Simulation summary

## orthorhombic HfMoMn (No. 74)
DFT-r2SCAN results
density: 11.07 g/cm³
energy above competing phases: 44 meV/atom
cohesive energy: 5.23 eV/atom
states at Fermi level: 0.60 per eV per atom

## Hg2Ge2As3P (C2), (310) surface
DFT-r2SCAN results
surface energy: 0.51 J/m²

## orthorhombic La$_2$ZnGa$_3$(110) slab (No. 69)
DFT-r2SCAN results
work function: 3.22 eV

## cubic PoO$_2$ (No. 225)
DFT-HSE06 results
calculated least direct gap: 4.19 eV

## GaAlN2 (P3m1)
DFT-HSE06 results
bulk modulus in HSE06: 206.1 GPa
shear modulus in HSE06: 123 GPa
Young's modulus in HSE06: 307 GPa

## monoclinic Ba$_5$Hg (No. 12)
DFT-r2SCAN results
volume: 57.2 Å³ per atom

## orthorhombic Ca$_5$(BO$_3$)$_3$Cl (No. 20)
PBE0 results
calculated least direct gap: 6.82 eV
density: 2.98 g/cm³
energy above competing phases: 31 meV/atom

## orthorhombic Ni$_2$Si (No. 62)
DFT-r2SCAN results
bulk modulus: 215 GPa
observed: bulk modulus = 147 GPa (orthorhombic Pbnm, x-ray diffraction)

## chalcopyrite ZnSnAs$_2$(213) slab
DFT-r2SCAN results
remark: may be polar
surface energy: 0.81 J/m²

## rhombohedral VMnFe$_4$Si$_2$ (No. 166)
r²SCAN with spin-orbit coupling in second variation results
orbital moment of the most magnetic atom in r2SCAN: 0.010 μB

## orthorhombic NbAsTe (No. 71)
r²SCAN+rVV10 results
shear modulus: 59 GPa
Young's modulus: 148 GPa

## monoclinic Ta$_2$BeSi(100) slab (No. 11)
DFT-r2SCAN results
surface energy: 2.81 J/m²

## monoclinic Pb$_7$Bi$_4$Se$_{13}$ (No. 12)
r²SCAN+rVV10 results
bulk modulus: 45 GPa

## tetragonal Mg$_2$SnGeN$_4$ (No. 121)
DFT-HSE06 results
calculated band gap: 2.54 eV

## Fe2Ir (Cmcm), (021) surface
DFT-r2SCAN results
work function: 3.96 eV

## cubic ordered GaSb$_{0.125}$As$_{0.875}$ (No. 216)
r²SCAN+rVV10 results
mean linear thermal expansion at 300 K in the full quasi-harmonic approximation by r2SCAN: 6.5 10⁻⁶/K
share of the positive part of the expansion at 300 K that modes with a negative Grüneisen parameter cancel, by r2SCAN: 8 %